Computed values

## diamond-cubic Ge, S$_{\mathrm{Ge}}$ center, q = +1, 1 unpaired spin
DFT (r2SCAN) results
remark: sensitive to a small gap between the defect's levels
k$_{stretch}$(S–Ge) for the nearest Ge: 1.9 eV/Å²
bond-stretching force constant between sulfur and each of its 2nd to 4th closest germanium atoms: 0.6 eV/Å²